Calculated properties

When MoW6Ta (Cmmm, #65) is calculated with r2SCAN, the N(E) within ~0.4 eV of EF is 0.376 states/eV per atom. When Zn3AuSr2 (Fmmm, #69) is calculated with HSE06, the N(E) within ~0.4 eV of EF is 0.530 states/eV per atom. When a neutral Sn vacancy in Ta2Fe3Sn (P63/mmc) (36-atom cell) is calculated with HSE06, the N(E) within ~0.4 eV of EF is 0.634 states/eV per atom, the spin polarisation near the Fermi level is -1.73 %, the net magnetic moment of the simulation cell (spin only) is 47.08 Bohr magnetons and the maximum local spin moment is 3.043 Bohr magnetons. When InZn4Cu5 (P4/mmm, #123) is calculated with TM, the N(E) within ~0.4 eV of EF is 0.223 states/eV per atom. We ran r2SCAN-L on PtPd3Te8 (C2/m) and found that its N(E) within ~0.4 eV of EF is 0.457 states/eV per atom. We ran r2SCAN on Zr substituting for Y (10-fold site) in Y2NiGe6 (Pm) (1 in 8) and found that its N(E) within ~0.4 eV of EF is 0.243 states/eV per atom. When neutral Mo_Nb in NbMoAs3 (C2/m, #12) (30-atom simulation cell) is calculated with PBEsol, the N(E) within ~0.4 eV of EF is 0.462 states/eV per atom. We ran AM05 on Sc substituting for Ti (site 1 of 2) in Ta3NbTi2C6 (P3m1) (1 in 8) and found that its N(E) within ~0.4 eV of EF is 0.309 states/eV per atom.